Simulation summary

compound & symmetry & method & result \\
\hline
Cd2SeTe & I-42d & DFT (PBEsol) & calculated density 5.776 g/cm³; average nearest-neighbor distance ⟨d$_{NN}$⟩ 2.684 Å; a 6.286 Å; unit-cell edge length c 12.55 Å; average distance between Cd and its 4 nearest neighbours 2.723 Å \\
Pd$_5$Al$_7$ intermetallic & #107 & SevenNet-l3i5 (machine-learned potential) & C$_{44}$ 25.27 GPa; polycrystalline Poisson's ratio ν (Hill average) 0.406; longitudinal wave velocity of the polycrystalline aggregate 5.178 km/s; transverse sound velocity v$_t$ of the polycrystalline aggregate 2.058 km/s; Debye temperature from elastic constants 268.7 K \\